Simulation summary

Q: What does scalar-relativistic LDA give for a single gas-phase pair of neutral Na and Nb atoms (CM-frame energies, classical scattering off the repulsive wall of the lowest electronic state found) (remark: not checked against measurements)?
A: The σm at 100 eV is 3.39 Å², the σm at 300 eV is 1.88 Å², the σm at 1000 eV is 0.944 Å² and the σm at 3000 eV is 0.439 Å².